{"formula": "alpha-AgGaO2", "sg": "R-3m", "case": "(01-15) surface, ending in half a plane of Ag over O", "xc": "r2SCAN", "surface relaxation Δz of the outer Ag atoms (relative to the slab center, outward positive) [angstrom]": -0.33}
{"formula": "CrB-type PrNi (010)", "case": "outermost layer Pr, subsurface Ni", "xc": "r2SCAN", "surface relaxation Δz of the outer Pr atoms (relative to the slab center, outward positive) [angstrom]": 0.04}
{"formula": "orthorhombic La3Cu (021)", "sg": "Cmcm, #63", "case": "outermost layer La, subsurface LaCu", "xc": "r2SCAN", "surface relaxation Δz of the outer La atoms (relative to the slab center, outward positive) [angstrom]": -0.38}
{"formula": "cubic Cu3(AsF6)F6 (211)", "sg": "Im-3m, #229", "case": "outermost layer a half layer of Cu, subsurface F", "xc": "r2SCAN", "surface relaxation Δz of the outer Cu atoms (relative to the slab center, outward positive) [angstrom]": -1.16}
{"formula": "Sr4Mg3Ag", "sg": "P4/mmm", "case": "(104) surface, ending in Sr4Mg3Ag over Sr4Mg3Ag", "xc": "r2SCAN", "surface relaxation Δz of the outer Sr atoms (relative to the slab center, outward positive) [angstrom]": 0.00, "surface relaxation Δz of the outer Mg atoms (relative to the slab center, outward positive) [angstrom]": -0.12, "surface relaxation Δz of the outer Ag atoms (relative to the slab center, outward positive) [angstrom]": -0.36}
{"formula": "rhombohedral GaCr(BO3)2 (11-20)", "sg": "R-3, #148", "case": "outermost layer O, subsurface 2 O", "xc": "r2SCAN+U", "surface relaxation Δz of the outer O atoms (relative to the slab center, outward positive) [angstrom]": -0.30}
{"formula": "monoclinic YGaO3 (110)", "sg": "C2/c, #15", "case": "outermost layer O, subsurface Y", "xc": "r2SCAN", "surface relaxation Δz of the outer O atoms (relative to the slab center, outward positive) [angstrom]": -0.04}
{"formula": "orthorhombic SrBr2 (001)", "sg": "Pnma, #62", "case": "outermost layer a half layer of Br, subsurface Sr, a half layer of Br and 2 Br", "xc": "r2SCAN+rVV10", "surface relaxation Δz of the outer Br atoms (relative to the slab center, outward positive) [angstrom]": -0.22}
{"formula": "orthorhombic CrAl2 (210)", "sg": "Pnma, #62", "case": "outermost layer CrAl2, subsurface CrAl2", "xc": "r2SCAN", "surface relaxation Δz of the outer Cr atoms (relative to the slab center, outward positive) [angstrom]": 0.00, "surface relaxation Δz of the outer Al atoms (relative to the slab center, outward positive) [angstrom]": 0.06}
{"formula": "orthorhombic TiRuSi (001)", "sg": "Pnma, #62", "case": "outermost layer Ti, subsurface Si", "xc": "r2SCAN", "surface relaxation Δz of the outer Ti atoms (relative to the slab center, outward positive) [angstrom]": -0.30}
{"formula": "tetragonal Ce3Ni2B2N3 (101)", "sg": "I4/mmm, #139", "case": "outermost layer a half layer of N, subsurface Ce and Ni", "xc": "r2SCAN", "surface relaxation Δz of the outer N atoms (relative to the slab center, outward positive) [angstrom]": -0.42}
{"formula": "Pd5SbAs", "sg": "P4/mmm", "case": "(112) surface, ending in 2 Pd over PdSbAs", "xc": "r2SCAN", "surface relaxation Δz of the outer Pd atoms (relative to the slab center, outward positive) [angstrom]": -0.14}